Simulation summary

LaTe3, point defect Sb_Te (4-fold site) in a sheet, 1 in 24
functional: PBEsol
remark: doubtful: a label or description may not fit the structure that was computed
avg. dopant–NN distance (4 neighbors): 2.975 Å

GeSiO4 (C2221), Ag substituting for Si, 1 in 4
functional: PBEsol
avg. dopant–NN distance (4 neighbors): 1.950 Å
lattice volume change on a per-atom basis: 4.521 %

beta-Mg2P2O7 (C2/m), Ge substituting for P, 25% Ge
functional: PBEsol
remark: doubtful
avg. dopant–NN distance (4 neighbors): 1.768 Å

Sn3Ge5CSi3 (P3m1), point defect Al_Ge (site 5 of 5), 20% Al
functional: rev-vdW-DF2
remark: doubtful
avg. dopant–NN distance (4 neighbors): 2.537 Å

ZnSiO3 (Ibam), point defect In_Si, 25% In
functional: PBEsol
avg. dopant–NN distance (4 neighbors): 2.029 Å
lattice volume change on a per-atom basis: -10.78 %

HfZrSi2O8 (I-4m2), point defect Ge_Si (site 2 of 2), 1 in 6
functional: PBEsol
remark: doubtful
avg. dopant–NN distance (4 neighbors): 1.747 Å

sulvanite-type Cu3VSe4, point defect Pb_Cu, 1 in 12
functional: PBEsol
avg. dopant–NN distance (4 neighbors): 2.799 Å
lattice volume change on a per-atom basis: 7.659 %